Simulation summary

LC-ωPBE-D3(BJ)/SMD//B3LYP-D4 with no outer waters run on aqueous conversion of [WCl(OH)3(H2O)2] (distorted octahedral, triplet) to [WOCl(OH)(H2O)3] (octahedral, singlet), atom balance closed with H2O(liq) (remark: not checked against measurements) finished: standard free energy change ΔG° at 25 °C = 64.8 kJ/mol
ωB97M-V//r2SCAN+rVV10 run on Cl2 adsorbed on amine-functionalized monoclinic HfO2(001) with bridging NH2 and bridging OH at 3.8 and 3.8 per nm², respectively, coverage 0.95 per nm², reacted: split into Cl (on Hf) and Cl (on N), 1 Cl-Cl bond opened (remark: not checked against measurements; the surface is metastable, as it has a lower form; other products may be lower) finished: reaction energy for chemisorption from the gas, with reaction at the surface (negative = exothermic) = -1.54 eV
DFT-r2SCAN run on amorphous Ga-Zn oxide (Ga:Zn = 2:1), O atom (bonded to 1 Ga and 3 Zn; 3.17 Å from the defect) at an O vacancy (charge +2; the missing O was bonded to 2 Ga and 1 Zn; nearest metals Zn at 1.8 Å, Ga at 2.1 Å, Ga at 2.6 Å, Zn at 3.0 Å and Ga at 3.3 Å) (remark: such values missed their lab check; a learned potential made the glass; the sign means little, as η is near 1) finished: C_Q (e²qQ/h) of ¹⁷O = 3.54 MHz, asymmetry parameter η of the electric field gradient tensor = 0.90
HSE06 on r2SCAN geometries run on amorphous Ga2O3, Ga atom (bonded to 4 O; 3.94 Å from the defect) at interstitial H (charge -1; as a hydroxyl; nearest metals Ga at 2.4 Å, Ga at 2.5 Å, Ga at 2.7 Å, Ga at 2.9 Å and Ga at 3.2 Å) (remark: such values missed their lab check; a learned potential made the glass; metals trap two of the electrons; includes a lasting rearrangement of the glass) finished: ⁷¹Ga quadrupolar coupling constant C_Q = 28.5 MHz
r2SCAN on r2SCAN+rVV10 geometries run on bare (111)-oriented iridium surface, N atom (in C6H18N3Ti; bonded to 2 C and Ti) of the adsorbed product of the step Ti(NMe2)4 → Ti(NMe2)3* + NMe2*, areal coverage of 0.98 per square nanometer (remark: the product may have lower forms) finished: Bader charge on N in the ground state = -1.26 e
r2SCAN+rVV10 on rescaled rev-vdW-DF2 geometries run on substitutional H at the Mo site 4.6 Å below the Mo/Si-terminated (110) surface of tetragonal MoSi2, H at the vacancy edge, cost of creating the vacancy included (remark: the same calculation in rev-vdW-DF2 missed its lab check on pure metals) finished: energy to substitute H for Mo, with H from ½ H2(g) and Mo returned to Mo(s) = 4.60 eV
collision theory for hard spheres 5 Å across run on homogeneous gas reaction in which MoBr4 and AlI3 swap ligands to yield MoBr3I and AlBrI2 (remark: not checked against measurements; no saddle was found, and the real rate may be far lower) finished: upper limit to log₁₀ k at 100 °C (high-pressure limit, k in cm³ molecule⁻¹ s⁻¹) = -9.8, upper limit to log₁₀ k at 200 °C (high-pressure limit, k in cm³ molecule⁻¹ s⁻¹) = -9.8, upper limit to log₁₀ k at 300 °C (high-pressure limit, k in cm³ molecule⁻¹ s⁻¹) = -9.7, upper limit to log₁₀ k at 400 °C (high-pressure limit, k in cm³ molecule⁻¹ s⁻¹) = -9.7
DFT-HSE06 run on ordered Hf0.5Zr0.5O2 (Pc), Al_Zr-Y_Hf pair, polar orthorhombic phase, Hf and Zr in alternate (001) planes, charge -1, spin 1/2, about C1 symmetry, nucleus: Hf with 7 O at 2.01 to 2.29 Å, 3.22 Å from the atom with the most spin (remark: this charge is never the stable one; the isotropic part lacks core polarization) finished: isotropic component of the ¹⁷⁷Hf hyperfine tensor = -2.25 MHz, ¹⁷⁷Hf anisotropic hyperfine parameter b (A∥ = a + 2b) = 0.04 MHz